[r²SCAN+rVV10] trigonal CsCu₃O₂ in P3̄m1: formation energy from the elements = -0.8 eV per atom
[DFT-r2SCAN] Ba3MoN3 in P63/m: mean atomic volume = 25 Å3/atom
[the RPA on formation and cohesion (on r²SCAN's orbitals)] hexagonal Bi₂In₂Sr in P6₃/mmc (remark: from fcc In): compound formation energy from RPA total energies = -0.43 eV per atom
[DFT-r2SCAN] tetragonal RuTa₂ in I4/mmm: formation energy from the elements = -0.3 eV per atom
[DFT-r2SCAN] monoclinic N₄YZr₅ in C2/m, B interstitial: binding energy of a single interstitial B atom = 1.94 eV, volume change on inserting one B atom = 5.0 Å3, change in total cell magnetisation on addition of one boron atom = 0.00 Bohr magnetons
[DFT-r2SCAN] rhombohedral OZr₄ in R3̄, (21̄1̄6)-oriented surface: specific surface energy = 1.8 J m⁻²
[DFT-r2SCAN] monoclinic La₇Nb₂₄O₇₂Tl in Cm: calculated density = 5.21 g/cm3, E_compound − E_competing phases = 33 meV/atom, E_coh per atom = 6.76 eV per atom
[r²SCAN+rVV10] orthorhombic N₃VZn₂ in Cmc2₁: mean atomic volume = 11 Å3/atom
[DFT-r2SCAN] tetragonal NbO₆Ti₂ in P4₂/mnm: calculated density = 4.81 g/cm3, E_compound − E_competing phases = 11 meV/atom, E_coh per atom = 6.79 eV per atom, DOS(E_F) = 0.33 per eV per atom
[DFT-PBEsol] tetragonal BaRh₂Sn₂ in I4/mmm: net magnetic moment μ = 0.0 μB/atom
[r²SCAN+rVV10] NiAs-type cobalt arsenide, (112̄4)-oriented surface: specific surface energy = 1.5 J m⁻²
[DFT-r2SCAN] B2 RuZr in Pm3̄m, (110)-oriented surface: adsorption energy E_ads of F at the r2SCAN level = -2.415 eV
[DFT-r2SCAN] tetragonal AsNiRh in P4/nmm, H interstitial: binding energy of a single interstitial H atom = -1.05 eV, volume change on inserting one H atom = 3.6 Å3, change in total cell magnetisation on addition of one hydrogen atom = 0.00 Bohr magnetons
[r²SCAN+rVV10] tetragonal AsNi₅Te₂ in I4/mmm: net magnetic moment μ = 0.0 μB/atom
[DFT-r2SCAN] rhombohedral N₂NbZr in R3̄m: formation energy from the elements = -1.5 eV per atom
[DFT-r2SCAN] rhombohedral HoKS₂ in R3̄m: electron density-of-states effective mass = 1.41 m₀, DOS effective mass m_d* for holes = 1.72 m₀, smallest vertical gap to the next band up among states near the conduction band edge = 2.57 eV, minimum directional electron effective mass = 0.50 m₀, m*_e along the heaviest axis = 0.74 m₀, energy separation between the CBM and the opposite-spin conduction band edge = 0.00 eV
[DFT-r2SCAN] Mg₂Ni₃Si Laves phase, (112̄0)-oriented surface, ISPIN = 1: workfunction = 3.9 eV
[DFT-r2SCAN] tetragonal Au₅InSi in P4/mmm, (111)-oriented surface: specific surface energy = 0.7 J m⁻²
[DFT-r2SCAN] hexagonal AlB₆Nb₂ in P6/mmm: modulus of rigidity = 162 GPa, E-modulus = 399 GPa
[DFT-PBEsol] trigonal Hg₅Se₄Te in P3m1: computed band gap = 0.0 eV
[r²SCAN+rVV10] rhombohedral Mg₂SeTe in R3m: formation energy from the elements = -1.2 eV per atom
[r²SCAN+U] monoclinic AlO₈VW₂ in P2/c: calculated density = 7.63 g/cm3, E_compound − E_competing phases = 38 meV/atom
[DFT-r2SCAN] Ta2Mo2C3 in C2/m, dilute Ge solute: solution energy of Ge relative to its pure element = 3.14 eV, germanium solution energy E_sol at saturation = 3.53 eV, volume change per Ge solute atom = 8.4 Å3
[r²SCAN+rVV10] orthorhombic BiCaRh in Pnma (remark: another defect is cheaper): minimum swap energy ΔE_swap over pairs of unlike atoms = 2.11 eV